Calculated properties

PBEsol + Landauer transport predicts that the fcc Rh(111) / about 5 Å of melt-quenched TaN / fcc Rh(111) junction (the lowest in energy of 3 small samples, listed from the bottom up, close-packed rows parallel, the two leads aligned) (remark: the same calculation in r2SCAN missed its lab check on sharp joins of pure metals; a learned potential made the glass) has a specific resistance of 2.86 fΩ m², a mean electron reflection probability of 86.3 % and a Landauer conductance per area of 0.3014 ×10¹⁵ S/m².
PBEsol+SOC + Landauer transport predicts that the Σ35 (513)[11-2] symmetric tilt grain boundary in bcc Ta (remark: the same calculation in r2SCAN missed its lab check; may depend on the cell's size) has a specific resistance of 0.955 fΩ m², a mean electron reflection probability of 62.8 % and a Landauer conductance per area of 0.6574 ×10¹⁵ S/m².
PBEsol + Landauer transport gives the Σ39 (752)[-111] symmetric tilt grain boundary in bcc Mo (remark: the same calculation in r2SCAN missed its lab check) a specific resistance of 0.766 fΩ m², a mean electron reflection probability of 48.5 % and a Landauer conductance per area of 0.6333 ×10¹⁵ S/m².
PBEsol + Landauer transport predicts that the contact between the (111) face of face-centered cubic copper and the (001) face of CoSi in the B20 structure (listed from the bottom up, matched at 14:4 surface cells, strained by up to 0.5%, each crystal's close-packed rows turned from the last one's by 8°) (remark: the same calculation in r2SCAN missed its lab check on sharp joins of pure metals; an idealized interface; sensitive to the cell, as the crystal has few channels; its magnetic state is unsure) has a specific resistance of 22.2 fΩ m², a mean electron reflection probability (incident from the lower Cu) of 96.9 %, a mean electron reflection probability (incident from the upper CoSi) of 55.6 % and a Landauer conductance per area of 0.03438 ×10¹⁵ S/m².
LAK + Landauer transport predicts that the fcc Ir(001) / 3.4 O atoms per nm² / fcc Ir(001) junction (listed from the bottom up, close-packed rows parallel) (remark: the same calculation in r2SCAN missed its lab check on sharp joins of pure metals; an idealized interface) has a specific resistance of 0.213 fΩ m², a mean electron reflection probability of 29.7 % and a Landauer conductance per area of 1.394 ×10¹⁵ S/m².
PBEsol+SOC + Landauer transport gives the Σ35 (513)[11-2] symmetric tilt grain boundary in bcc W (remark: the same calculation in r2SCAN missed its lab check) a specific resistance of 1.52 fΩ m², a mean electron reflection probability of 54.3 % and a Landauer conductance per area of 0.3571 ×10¹⁵ S/m².
r²SCAN + Landauer transport predicts that the Σ31 (7-32)[11-2] symmetric tilt grain boundary in fcc Al (remark: this method missed its lab check) has a specific resistance of 0.302 fΩ m², a mean electron reflection probability of 30.2 % and a Landauer conductance per area of 0.9985 ×10¹⁵ S/m².
LAK + Landauer transport predicts that the bcc-Mo(110)/C40-NbSi2(0001) heterointerface (listed from the bottom up, matched at 11:4 surface cells, strained by up to 2.4%, each crystal's close-packed rows turned from the last one's by 11°) (remark: the same calculation in r2SCAN missed its lab check on sharp joins of pure metals; an idealized interface) has a specific resistance of 2.34 fΩ m², a mean electron reflection probability (incident from the lower Mo) of 78.4 %, a mean electron reflection probability (incident from the upper NbSi2) of 31.8 % and a Landauer conductance per area of 0.2356 ×10¹⁵ S/m².
LAK + Landauer transport gives the asymmetric 54.0° grain boundary (-2 -11 8)/(-4 -1 2) (Σ63) in fluorite CoSi2 (remark: the same calculation in r2SCAN missed its lab check on pure metals' clean boundaries; may depend on the cell's size) a specific resistance of 2.35 fΩ m², a mean electron reflection probability (incident from the (-2 -11 8) grain) of 65.2 %, a mean electron reflection probability (incident from the (-4 -1 2) grain) of 65.3 % and a Landauer conductance per area of 0.2774 ×10¹⁵ S/m².
PBEsol + Landauer transport gives the (10-11) twin boundary in WC-type WC (remark: the same calculation in r2SCAN missed its lab check on pure metals' clean boundaries) a specific resistance of 3.44 fΩ m², a mean electron reflection probability of 51.1 % and a Landauer conductance per area of 0.1485 ×10¹⁵ S/m².
r²SCAN + Landauer transport gives the Σ3 (55-1)/(117)[1-10] asymmetric tilt grain boundary in rock-salt TiC (remark: this method missed its lab check on pure metals' clean boundaries) a specific resistance of 19.8 fΩ m², a mean electron reflection probability (incident from the (55-1) grain) of 86.5 %, a mean electron reflection probability (incident from the (117) grain) of 85.9 % and a Landauer conductance per area of 0.04358 ×10¹⁵ S/m².
r²SCAN + Landauer transport gives the Al-terminated θ-CuAl2(110) / 4 atomic planes of hcp Ru(0001) / Al-terminated θ-CuAl2(110) junction (listed from the bottom up, matched at 1:3:1 surface cells, strained by up to 3.1%, close-packed rows parallel) (remark: this method missed its lab check on sharp joins of pure metals; an idealized interface; may not be converged) a specific resistance of 2.23 fΩ m², a mean electron reflection probability of 66.6 % and a Landauer conductance per area of 0.2990 ×10¹⁵ S/m².
r²SCAN + Landauer transport gives the Σ21 (4-21)[11-2] symmetric tilt grain boundary in bcc Nb (remark: this method missed its lab check) a specific resistance of 0.575 fΩ m², a mean electron reflection probability of 52.1 % and a Landauer conductance per area of 0.9064 ×10¹⁵ S/m².
r²SCAN + Landauer transport predicts that the L12 Al3Sc(111) / about 5 Å of melt-quenched TaN / L12 Al3Sc(111) junction (mean of 3 small samples, listed from the bottom up, close-packed rows parallel, the two leads aligned) (remark: this method missed its lab check on sharp joins of pure metals; a learned potential made the glass; the film has reacted with the leads) has a specific resistance of 3.90 fΩ m².
r²SCAN + Landauer transport predicts that the CsCl-type RuAl(110) / 11 atomic planes of Ta-terminated rock-salt TaN(111) / CsCl-type RuAl(110) junction (listed from the bottom up, matched at 8:12:8 surface cells, strained by up to 3%, each crystal's close-packed rows turned from the last one's by 7° then 7°) (remark: this method missed its lab check on sharp joins of pure metals; an idealized interface; a layer is distorted or partly rebuilt; it has moments that may be an artifact) has a specific resistance of 4.48 fΩ m², a mean electron reflection probability of 85.9 % and a Landauer conductance per area of 0.1915 ×10¹⁵ S/m².
LAK + Landauer transport predicts that the Si-terminated fluorite NiSi2(111) / about 10 Å of melt-quenched TaN / Si-terminated fluorite NiSi2(111) junction (the lowest in energy of 3 small samples, listed from the bottom up, close-packed rows parallel, the two leads twinned) (remark: the same calculation in r2SCAN missed its lab check on sharp joins of pure metals; a learned potential made the glass) has a specific resistance of 10.4 fΩ m², a mean electron reflection probability of 85.0 % and a Landauer conductance per area of 0.08205 ×10¹⁵ S/m².
PBEsol + Landauer transport predicts that the Σ15 (5-12)[11-2] symmetric tilt grain boundary in fcc Au (remark: the same calculation in r2SCAN missed its lab check) has a specific resistance of 0.229 fΩ m², a mean electron reflection probability of 16.8 % and a Landauer conductance per area of 0.7360 ×10¹⁵ S/m².
PBEsol + Landauer transport predicts that the CsCl-type RuAl(110) / CsCl-type IrAl(110) junction (listed from the bottom up, strained by up to 0.2%, close-packed rows parallel) (remark: the same calculation in r2SCAN missed its lab check on sharp joins of pure metals; an idealized interface) has a specific resistance of 3.78 fΩ m², a mean electron reflection probability (incident from the lower RuAl) of 87.2 %, a mean electron reflection probability (incident from the upper IrAl) of 45.9 % and a Landauer conductance per area of 0.1759 ×10¹⁵ S/m².
PBEsol+SOC + Landauer transport predicts that the interface between Ta-terminated rocksalt TaN(111) and fcc Ir(111) (listed from the bottom up, matched at 3:4 surface cells, strained by up to 0.5%, each crystal's close-packed rows turned from the last one's by 30°) (remark: the same calculation in r2SCAN missed its lab check on sharp joins of pure metals; an idealized interface) has a specific resistance of 0.971 fΩ m², a mean electron reflection probability (incident from the lower TaN) of 59.4 %, a mean electron reflection probability (incident from the upper Ir) of 65.1 % and a Landauer conductance per area of 0.6412 ×10¹⁵ S/m².
PBEsol + Landauer transport predicts that the Σ21 (4-21)[11-2] symmetric tilt grain boundary in fcc Cu (remark: the same calculation in r2SCAN missed its lab check) has a specific resistance of 0.104 fΩ m², a mean electron reflection probability of 10.6 % and a Landauer conductance per area of 1.025 ×10¹⁵ S/m².
PBEsol + Landauer transport predicts that the Cu(111)/Al4Ca(100) heterointerface (fcc Cu, I4/mmm Al4Ca) (listed from the bottom up, matched at 26:3 surface cells, strained by up to 2%, each crystal's close-packed rows turned from the last one's by 8°) (remark: the same calculation in r2SCAN missed its lab check on sharp joins of pure metals; an idealized interface) has a specific resistance of 2.18 fΩ m², a mean electron reflection probability (incident from the lower Cu) of 76.3 %, a mean electron reflection probability (incident from the upper Al4Ca) of 38.7 % and a Landauer conductance per area of 0.2642 ×10¹⁵ S/m².
LAK + Landauer transport gives the fcc Cu(111) / Ti-terminated C49 TiSi2(010) junction (listed from the bottom up, matched at 16:7 surface cells, strained by up to 0.5%, close-packed rows parallel) (remark: the same calculation in r2SCAN missed its lab check on sharp joins of pure metals; an idealized interface) a specific resistance of 9.45 fΩ m², a mean electron reflection probability (incident from the lower Cu) of 92.6 %, a mean electron reflection probability (incident from the upper TiSi2) of 62.2 % and a Landauer conductance per area of 0.08195 ×10¹⁵ S/m².
PBEsol + Landauer transport gives the fcc Rh(111) / 12.4 Si atoms per nm² / fcc Rh(111) junction (listed from the bottom up, close-packed rows parallel, the two leads twinned) (remark: the same calculation in r2SCAN missed its lab check on sharp joins of pure metals; an idealized interface; a lower structure may exist) a specific resistance of 0.702 fΩ m², a mean electron reflection probability of 60.3 % and a Landauer conductance per area of 0.8593 ×10¹⁵ S/m².
r²SCAN + Landauer transport gives the bcc W(110) / 4 atomic planes of bcc Ta(110) / hcp Ru(0001) junction (listed from the bottom up, matched at 5:5:6 surface cells, strained by up to 2.7%, each crystal's close-packed rows turned from the last one's by 0° then 19°) (remark: this method missed its lab check on sharp joins of pure metals; an idealized interface) a specific resistance of 2.17 fΩ m², a mean electron reflection probability (incident from the lower W) of 58.6 %, a mean electron reflection probability (incident from the upper Ru) of 81.2 % and a Landauer conductance per area of 0.3214 ×10¹⁵ S/m².
r²SCAN + Landauer transport gives the fcc-Ir(111)/melt-quenched-TiN/fcc-Ir(111) stack with a barrier of about 10 Å (the lowest in energy of 3 small samples, listed from the bottom up, close-packed rows parallel, the two leads aligned) (remark: this method missed its lab check on sharp joins of pure metals; a learned potential made the glass; the film is partly ordered) a specific resistance of 5.17 fΩ m², a mean electron reflection probability of 90.8 % and a Landauer conductance per area of 0.1755 ×10¹⁵ S/m².
r²SCAN + Landauer transport predicts that the (50-51)[1-210] symmetric tilt grain boundary of hcp Ru (remark: this method missed its lab check; may not be converged) has a specific resistance of 0.505 fΩ m², a mean electron reflection probability of 42.0 % and a Landauer conductance per area of 0.8308 ×10¹⁵ S/m².
r²SCAN + Landauer transport predicts that the rock-salt TiN(001) / CsCl-type RuAl(110) junction (listed from the bottom up, matched at 4:3 surface cells, strained by up to 2.9%, each crystal's close-packed rows turned from the last one's by 11°) (remark: this method missed its lab check on sharp joins of pure metals; an idealized interface; it has moments that may be an artifact) has a specific resistance of 2.11 fΩ m², a mean electron reflection probability (incident from the lower TiN) of 69.7 %, a mean electron reflection probability (incident from the upper RuAl) of 74.7 % and a Landauer conductance per area of 0.3416 ×10¹⁵ S/m².
r²SCAN + Landauer transport gives the asymmetric 56° grain boundary (1 0 2)/(-4 3 -2) in MnP-type NiSi (remark: this method missed its lab check on pure metals' clean boundaries; a lower structure may exist; may not be converged) a specific resistance of 2.58 fΩ m², a mean electron reflection probability (incident from the (1 0 2) grain) of 59.2 %, a mean electron reflection probability (incident from the (-4 3 -2) grain) of 61.8 % and a Landauer conductance per area of 0.2344 ×10¹⁵ S/m².
LDA + Landauer transport gives the body-centred cubic Mo(110) / melt-quenched MoO2 / body-centred cubic Mo(110) structure with a MoO2 thickness near 7 Å (the lowest in energy of 3 small samples, listed from the bottom up, close-packed rows parallel) (remark: the same calculation in r2SCAN missed its lab check on sharp joins of pure metals; a learned potential made the glass; the film has reacted with the leads; its magnetic state is unsure) a specific resistance of 5.48 fΩ m², a mean electron reflection probability of 86.9 % and a Landauer conductance per area of 0.1585 ×10¹⁵ S/m².
r²SCAN + Landauer transport predicts that the fcc Cu(111) / 6 atomic planes of Ta-terminated anti-CdI2-type Ta2N(0001) / fcc Cu(111) junction (listed from the bottom up, matched at 13:9:13 surface cells, strained by up to 0.8%, each crystal's close-packed rows turned from the last one's by 14° then 14°, the two leads aligned) (remark: this method missed its lab check on sharp joins of pure metals; an idealized interface) has a specific resistance of 1.85 fΩ m², a mean electron reflection probability of 67.4 % and a Landauer conductance per area of 0.3633 ×10¹⁵ S/m².
r²SCAN + Landauer transport gives the asymmetric 43.2° grain boundary (5 -8 4)/(-10 -2 1) (Σ35) in fluorite PtAl2 (remark: this method missed its lab check on pure metals' clean boundaries; may depend on the cell's size) a specific resistance of 0.873 fΩ m², a mean electron reflection probability (incident from the (5 -8 4) grain) of 44.3 %, a mean electron reflection probability (incident from the (-10 -2 1) grain) of 45.0 % and a Landauer conductance per area of 0.5107 ×10¹⁵ S/m².
LAK + Landauer transport predicts that the (11-23)[1-100] symmetric tilt grain boundary in AlB2-type TiB2 (remark: the same calculation in r2SCAN missed its lab check on pure metals' clean boundaries) has a specific resistance of 5.47 fΩ m², a mean electron reflection probability of 64.2 % and a Landauer conductance per area of 0.1174 ×10¹⁵ S/m².